Crystal; Space group; System; Functional; Magnetization M [μB per atom]
Li2 Nb1 O6 Os1; R3, rhombohedral; -2.4% biaxial strain parallel to (0001), zero out-of-plane strain; PBEsol; 0.12